Calculated properties

When K$_{4}$AuI$_{2}$Cl (space group No. 10) is calculated with DFT (r2SCAN) (remark: doubtful), the hole mass (harmonic mean over directions) is 2.138 m_e.

We ran DFT (LDA) on InAsO$_{4}$ (space group No. 88) (remark: doubtful) and found that its hole mass (harmonic mean over directions) is 2.671 m_e.

We ran TASK on Pb$_{4}$CdTe$_{5}$ (space group No. 87) and found that its hole mass (harmonic mean over directions) is 0.227 m_e.

We ran HISS on NaLi$_{3}$Be$_{2}$Te$_{2}$S$_{2}$ (space group No. 8) (remark: doubtful) and found that its hole mass (harmonic mean over directions) is 0.561 m_e.

We ran DFT (r2SCAN) on Au$_{2}$ZnSiS$_{4}$ (space group No. 121) (remark: doubtful) and found that its hole mass (harmonic mean over directions) is 0.342 m_e.

We ran DFT (PBEsol) on MgZn3STe3 (space group Amm2) and found that its hole mass (harmonic mean over directions) is 0.231 m_e, its shear modulus (Hill average) is 19.61 GPa, its Young's modulus (Hill average) is 51.89 GPa, its Poisson's ratio (Hill average) is 0.323 and its longitudinal speed of sound in a polycrystal is 3.905 km/s.

We ran DFT (r2SCAN) on Rb$_{5}$CuO$_{2}$Te (space group No. 123) (remark: doubtful) and found that its hole mass (harmonic mean over directions) is 2.956 m_e.

When InB$_{3}$N$_{4}$ (space group No. 215) is calculated with DFT (LDA), the hole mass (harmonic mean over directions) is 0.982 m_e.